First-principles data

vdW-DF-C09 predicts that iron(II) molybdate (space group F-43m) has a D(E) averaged from about 0.4 eV below to about 0.4 eV above EF of 0.384 states/eV per atom, a DOS spin polarization near EF of -100 % and a highest spin moment of any atom of 3.488 μB.
N12 predicts that the calcium ruthenium germanide Ca3Ru4Ge4 (space group I-43m) has a D(E) averaged from about 0.4 eV below to about 0.4 eV above EF of 0.538 states/eV per atom.